| Compound | Symmetry | System | Theory | Surface energy per unit area [J/m2] |
|---|---|---|---|---|
| beta-HgS | F-43m | (211) surface | r²SCAN | 0.23 |
| InGaAl2O6 | Pna2_1 | (112)-oriented surface | r²SCAN | 1.45 |
| CoNi3Si4 | Pm | (001) surface, no spin | r²SCAN | 2.04 |
| MoPd2 | Immm | (001)-oriented surface | r²SCAN | 2.28 |
| Nb12InSn3 | Pmmm | (122)-oriented surface | PBEsol | 2.08 |
| Ni2Si3 | P6_3/mmc | (10-13)-oriented surface, spin-restricted | r²SCAN | 1.60 |
| MgZr2Cu | P4mm | (001) surface | r²SCAN | 1.14 |
| Ba7LuW8O32 | I-4 | (112)-oriented surface | r²SCAN | 0.52 |